Calculated properties

Hydridodimethylaluminium adsorbed on Ru (0001), bare (lateral cell area 1.01 nm², under 10 Pa of gas) was studied in transition-state theory on rev-vdW-DF2//r2SCAN+rVV10 (remark: this method missed its lab check on desorption), where its log10 of the fractional coverage of physisorbed or chemisorbed intact molecules in equilibrium with the gas at 250 °C, not counting reactions equals 0.0. MoO2Cl2 adsorbed on a full inhibitor layer of benzoic acid (bound by PhCOOH + OH* → C7H5O2* + H2O; 3.4 per nm²), less one molecule per cell, on amorphous SiO2 with 4.1 OH/nm² (1.45 nm² of surface per supercell) was studied in ωB97M-V//r2SCAN+rVV10 (remark: not checked against measurements; one patch of a glass that a learned potential made; the slab has a lower form), where its adsorption energy for molecular (undissociated) adsorption, negative if favorable equals -0.97 eV. Within ωB97M-V//r2SCAN+rVV10, the reaction Ru(EtCp)2 → Ru(EtCp)* + EtCp* (Ru(EtCp)2 = bis(ethylcyclopentadienyl)ruthenium) on OH-terminated monoclinic HfO2(-111) (2.3 terminal and 2.3 bridging OH nm⁻²) (1.31 nm² of surface per supercell) (remark: not checked against measurements) is found to have a ΔEr for forming the adsorbed products from the non-interacting reactants, with the surface annealed of 0.72 eV. Within transition-state theory on r2SCAN+rVV10, the reaction MoCl5 → MoCl4* + Cl* at a full inhibitor layer of imidazole (bound by imidazole → C3H3N2* + ½ H2; 6.1 per nm²), less one molecule per cell, on W (110), bare (lateral cell area 1.48 nm², under 10 Pa of gas) (remark: not checked against measurements; each molecule is taken to wait as the bound ion; the adsorbed precursor is ionized, so this holds only at about one per cell; the inhibitors move aside, over an unknown barrier; the product can fall back, so it assumes a further step that takes 1 s; with estimated vibrations) is found to have a log10 of the net turnover frequency in s⁻¹ at 250 °C, neglecting competing reactions of -5.7, a log10 of the net turnover frequency in s⁻¹ at 400 °C, neglecting competing reactions of -4.6 and a log10 of the net turnover frequency in s⁻¹ at 550 °C, neglecting competing reactions of -3.9. The reaction CoCp(CO)2 → Co(C5H5)(CO)* + CO* (CoCp(CO)2 = dicarbonyl(cyclopentadienyl)cobalt) at a full inhibitor layer of butanethiol (bound by BuSH → C4H9S* + ½ H2; 6.1 per nm²) on bare Cu(111) (1.48 nm² cell) was studied in rev-vdW-DF2//r2SCAN+rVV10 (remark: not checked against measurements; the inhibitors move aside, over an unknown barrier; the top may be a constrained point on the way into the layer), where its transition-state energy relative to the separated reactants equals 5.23 eV and its shift of the transition-state energy by the inhibitor, inhibited less uninhibited surface, each at its best site equals 5.83 eV. Within RPBE//r2SCAN+rVV10, the reaction C2H5S* → C2H4 + SH* at a full inhibitor layer of diethyl disulfide (bound by Et2S2 → 2 C2H5S*; 2.8 per nm²) on pristine (100) surface of TiN (1.78 nm² of surface per supercell) (remark: r2SCAN+rVV10 missed its lab check on layers' densities and losses) is found to have an energy of reaction to the adsorbed products of 0.76 eV, a reaction energy with products at infinite separation of 0.58 eV and a desorption energy of the gaseous by-product of -0.18 eV. Within r2SCAN+rVV10, the reaction Mo(CO)6 → Mo(CO)5* + CO on H/Si(110) (1 H on each first-layer Si) (1.25 nm² of surface per supercell) (remark: this method missed its lab check on barriers) is found to have an activation energy Ea referenced to the adsorbed state of 1.51 eV and a transition-state energy relative to the separated reactants of 1.18 eV. The reaction C4H7O2* + H2 → nPrCOOH + H* at a full inhibitor layer of butanoic acid (bound by nPrCOOH + OH* → C4H7O2* + H2O; 4.5 per nm²) on amorphous Al2O3 with 7.2 OH/nm² (lateral cell area 1.11 nm², under 10 Pa of gas) was studied in transition-state theory on r2SCAN+rVV10 (remark: this method missed its lab check on layers' densities and losses; one patch of a glass that a learned potential made; the reference surface relaxed to a lower form; the slab has a lower form), where its Ea for desorption of the gaseous product (Arrhenius, 250 °C) equals 0.71 eV, its log₁₀ of the Arrhenius prefactor for desorption of the gaseous reaction product, in s⁻¹, at 250 °C equals 17.2 and its 250 °C desorption rate constant of the gaseous product, as log10(k/s⁻¹) equals 10.4. Tris(methylcyclopentadienyl)yttrium adsorbed on NH2/NH-terminated amorphous Si3N4 (4.3 NH2/nm², 4.3 NH/nm²) (1.16 nm² of surface per supercell) was studied in r2SCAN+rVV10 (remark: one patch of a glass that a learned potential made; the reference surface relaxed to a lower form; the slab has a lower form), where its dipole moment change per cell upon adsorption (positive end outward = positive) equals -0.45 e Å, its zero-point energy (ZPE) contribution to the adsorption energy equals 0.06 eV and its adsorption entropy ΔS_ads at 250 °C and 1 bar, harmonic approximation equals -220 J/(mol K).